Computed values

Task: estimate the AM05 result for a neutral Ca-on-Mg antisite in CaMgO4 [P21/c] (24-atom cell, from the pure elements) (remark: doubtful: it includes the strain energy of another functional's geometry).
Answer: defect formation enthalpy ΔH_f -0.4 eV